[r2SCAN+D3(BJ)] C10H8Br2F2Sb2Pt [P-1], +2% biaxial strain in the (100) plane: calculated minimum direct energy gap = 0.453 eV
[HSE03] Tl₂TeCl₄Br₂ [I4/mmm]: calculated minimum direct energy gap = 3.062 eV
[HSEsol] SnSc₆Te₁₀ [R3̄m]: calculated minimum direct energy gap = 1.321 eV
[PBE0-1/3] C₂N₂S₂Se [Pnma], at 1 GPa: calculated minimum direct energy gap = 4.783 eV
[HSE] CdTaNO₂ [P4mm]: calculated minimum direct energy gap = 2.148 eV, hole effective mass (harmonic mean over directions) = 1.157 mₑ
[PBEsol+D3(BJ)] ordered Ga₀.₃₇₅Al₀.₆₂₅Sb₀.₈₇₅As₀.₁₂₅ [R3m]: calculated minimum direct energy gap = 0.203 eV
[HSE] LiCdBN₂ [I4̄m2], on the lattice of LiMgBN2: calculated minimum direct energy gap = 3.647 eV, hole effective mass (harmonic mean over directions) = 0.799 mₑ, elastic stiffness c11 = 136.3 GPa, elastic stiffness c12 = 159.2 GPa, elastic stiffness c13 = 155.0 GPa, elastic stiffness c33 = 227.2 GPa
[r2SCANh] In₄AlP₃Bi₂ [I4̄m2]: calculated minimum direct energy gap = 0.152 eV
[HSE06+D3] oxygen [Cmcm]: calculated minimum direct energy gap = 2.274 eV, median optical transition energy = 3.814 eV
[rSCAN] FePSe [P21/c], +1.5% uniaxial strain along [001], other dimensions held: calculated minimum direct energy gap = 0.734 eV
[HSE] InGaO₃ II, +0.75% shear strain between [1-100] and [0001]: calculated minimum direct energy gap = 3.523 eV, elastic strain energy = 0.224 meV atom⁻¹, shear stress = 0.762 GPa [experimental value: unstrained InGaO3 (β-Ga2O3 type, C2/m): band gap = 3.3 eV (approximate)]
[DD-r2SCANH] C8H12O4 [P-1], at 8 GPa: calculated minimum direct energy gap = 6.678 eV
[BEEF-vdW] Ba3Zn2O5 [Immm]: calculated minimum direct energy gap = 0.566 eV
[HSE] V4Fe2NiPtSn4 [I-4], on the lattice of Nb4Fe2NiPtSn4: calculated minimum direct energy gap = 1.191 eV, elastic stiffness c11 = 192.4 GPa, elastic stiffness c12 = 73.23 GPa, elastic stiffness c13 = 68.63 GPa, elastic stiffness c33 = 200.1 GPa, elastic stiffness c44 = -5.40 GPa
[LDA] CsMg₃ZnPAs₂ [Pmm2], -1.5% biaxial strain in the (010) plane: calculated minimum direct energy gap = 0.845 eV
[PBE0] Ruddlesden-Popper Ba₄Zr₃S₁₀ [I4/mmm]: calculated minimum direct energy gap = 2.227 eV